- SnCa [P4/mmm], wavelength: 555, thickness: 10: PBEsol yellowness (b*) 0.00, chroma C* 7, flat-surface absorptance averaged over the solar spectrum 37 %, daylight transmittance at a film thickness of 10 nm 41 %, hyperbolic bandwidth 0.00 eV, reflectance difference between polarizations at 555 nm 10 points